First-principles data

1. wurtzite GaN in P6₃mc, rhodium interstitial, charge +2, spin 1/2, about Cs symmetry, nucleus: Ga with 4 N at 1.82 to 2.07 Å and 1 Rh at 2.29 Å, 2.29 Å from the atom with the most spin: DD-PBE0 on HSE06 geometries ⁶⁹Ga quadrupolar coupling constant C_Q -67.2 MHz, spin density integrated over the atom's Voronoi cell -0.003 electrons
2. TiN(111), with a full layer of NH in the places of the next N, Hf atom (bonded to 4 Cl, and to 2 N of the surface) of intact adsorbed HfCl4, coverage 1.08 per nm²: r²SCAN ΔSCF on r²SCAN+rVV10 geometries (remark: not checked against measurements; an idealized termination; less sure for a transition metal in a compound) shift in Hf 4f7/2 core ionisation energy (binding energy plus adsorbate-free surface work function) relative to hafnium attached to 4 Cl in HfCl₄ gas -5.18 eV, hafnium 4f7/2 chemical shift (initial-state part, relative to hafnium bonded to 4 Cl in HfCl₄ vapour, after adding the work function of the surface without adsorbates) -2.89 eV, final-state (FS) term of the Hf 4f7/2 CLS (ref. Hf bound to 4 Cl in HfCl₄ gas, adsorbate-free surface WF added) -2.29 eV